| compound | space group | system | functional | mean electron effective mass [m_e] |
|---|---|---|---|---|
| ordered Mg₀.₅Zn₀.₅O | P6̄m2 | biaxial ε∥ = -3%, (0001) plane | PBEsol+U | 0.29 |